Computed values

Within hybrid DFT (HSE06), HfAg2In (P2/m) is found to have a density of states within about 0.2 eV of the Fermi level of 0.340 states/eV per atom and a mean Fermi velocity of 6.535 10⁵ m/s. Within DFT (LDA), Ti5V3 (P4/mmm) is found to have a density of states within about 0.2 eV of the Fermi level of 1.888 states/eV per atom. Within r²SCAN+SOC, LaPd2Sn2 (C2/m) is found to have a density of states within about 0.2 eV of the Fermi level of 0.512 states/eV per atom. C49 zirconium disilicide (-3% (001) biaxial strain) was studied in WC, where its density of states within about 0.2 eV of the Fermi level equals 0.205 states/eV per atom, its energy relative to the unstrained cell equals 25.02 meV/atom and its mean in-plane stress, positive in tension equals -8.262 GPa. Within DFT (LDA), MoZr₃ (Immm) is found to have a density of states within about 0.2 eV of the Fermi level of 1.089 states/eV per atom and a mean Fermi velocity of 3.550 10⁵ m/s. Within r²SCAN+SOC, L21 InPd₂Ti is found to have a density of states within about 0.2 eV of the Fermi level of 0.794 states/eV per atom. Within DFT-PBEsol, TiNbNi (I4mm) is found to have a density of states within about 0.2 eV of the Fermi level of 0.842 states/eV per atom, a mean Fermi velocity of 3.284 10⁵ m/s, a shear modulus (Hill average) of 43.40 GPa, a Young's modulus (Hill average) of 120.4 GPa, an elastic constant C11 of 239.1 GPa and an elastic constant C12 of 117.6 GPa. TiNbN (P31m) (lattice fixed to that of NbVN) was studied in DFT-PBEsol, where its density of states within about 0.2 eV of the Fermi level equals 0.446 states/eV per atom. Within r²SCAN+rVV10, Cu₂NiSc₃ (Cmmm) is found to have a density of states within about 0.2 eV of the Fermi level of 0.637 states/eV per atom. Within DFT (r2SCAN), Ni3Sn (P63/mmc) (-0.8% biaxial strain in the (0001) plane) is found to have a density of states within about 0.2 eV of the Fermi level of 0.566 states/eV per atom, an energy relative to the unstrained cell of 1.777 meV/atom and a mean in-plane stress, positive in tension of -2.879 GPa. Within DFT (r2SCAN), Au7Cu (Fm-3m) is found to have a density of states within about 0.2 eV of the Fermi level of 0.292 states/eV per atom. Within WC, GaRhIrTi (F4̄3m) is found to have a density of states within about 0.2 eV of the Fermi level of 0.983 states/eV per atom and a mean Fermi velocity of 2.343 10⁵ m/s. Within TM, CoTi₃ (P6₃/mmc) is found to have a density of states within about 0.2 eV of the Fermi level of 1.556 states/eV per atom. Within DFT-PBEsol, RhFe₂Cr (I4/mmm) (remark: doubtful) is found to have a density of states within about 0.2 eV of the Fermi level of 1.250 states/eV per atom, a mean Fermi velocity of 2.656 10⁵ m/s, a spin polarisation near the Fermi level of -4.66 %, a shear modulus (Hill average) of 114.0 GPa, a Young's modulus (Hill average) of 263.9 GPa and an elastic constant C11 of 206.7 GPa. AlZn₃ (P6₃/mmc) was studied in hybrid DFT (HSE06), where its density of states within about 0.2 eV of the Fermi level equals 0.286 states/eV per atom. Within r²SCAN-L, rutile-type osmium dioxide (+3.6% [110]/[001] shear strain) is found to have a density of states within about 0.2 eV of the Fermi level of 0.463 states/eV per atom, an energy relative to the unstrained cell of 4.603 meV/atom and a shear stress of 3.745 GPa.